Crystal	Symmetry	Method	Result
TeO2	P-1	r2SCAN+rVV10	layer thickness d (between outermost atomic centres) 2.66 angstrom; bulk layer spacing d 4.64 angstrom; closest atomic contact between neighboring layers 2.83 angstrom
KSn(C₂O₄)F	P2₁/c, no. 14	r2SCAN+rVV10	layer thickness d (between outermost atomic centres) 5.47 angstrom; monolayer strain on release from the crystal 0.0 %; bulk layer spacing d 7.12 angstrom; closest atomic contact between neighboring layers 3.05 angstrom